Computed values

With r2SCAN, we obtain for cubic Pd<sub>3</sub>Sb<sub>2</sub>S<sub>2</sub> (I2<sub>1</sub>3, No. 199) a real part of the dielectric function at 633 nm of -2.4 and an imaginary part of the dielectric function at 633 nm of 17. With r2SCAN+rVV10, we obtain for matlockite-type BaHBr an effective mass of electrons in the (001) plane of 0.44 m_e and a m<sub>e</sub>*[001] of 0.80 m_e. With r2SCAN+rVV10, we obtain for trigonal KHgScCl<sub>6</sub> (P-31c, No. 163) an effective mass of electrons in the (001) plane of 1.1 m_e. Calculations on orthorhombic La<sub>3</sub>Mg<sub>2</sub>Au<sub>3</sub>In (Amm2, No. 38) with r2SCAN (remark: metallic, and in good metals electrons carry most of the heat) yield a B/G ratio of 2.81, a longitudinal elastic wave velocity (v<sub>l</sub>) of 3.41 km/s, a transverse speed of sound of 1.68 km/s, a mean acoustic wave velocity of 1.88 km/s, a Debye temperature T<sub>D</sub> of 191 K and a κ<sub>min</sub> of 0.44 W m-1 K-1. Calculations on TlAgFeBr4 (I-4) with r2SCAN+U+rVV10 yield a ⟨q<sub>Bader</sub>⟩(Tl) of 0.70 e, a ⟨q<sub>Bader</sub>⟩(Ag) of 0.48 e, a ⟨q<sub>Bader</sub>⟩(Fe) of 1.21 e and a ⟨q<sub>Bader</sub>⟩(Br) of -0.60 e. Calculations on monoclinic Ba<sub>2</sub>Sr<sub>2</sub>Cu<sub>3</sub>CoO<sub>12</sub> (Pm, No. 6) with r2SCAN yield an average volume per atom of 11.8 Å3/atom. Calculations on orthorhombic Sc<sub>2</sub>PtS (Cmcm, No. 63) with r2SCAN yield an average QTAIM atomic volume of Sc of 10.6 Å^3, an average QTAIM atomic volume of Pt of 27.6 Å^3 and an average QTAIM atomic volume of S of 25.1 Å^3. With r2SCAN shifted to the HSE06 gap, we obtain for Tl3NpF7 (Cm) a static refractive index n(0) of 1.69, an ion-clamped dielectric constant of 2.87, a n(589 nm) of 1.72, a birefringence Δn at long wavelengths of 0.042, a Δn(589 nm) of 0.046 and a V<sub>d</sub> of 43.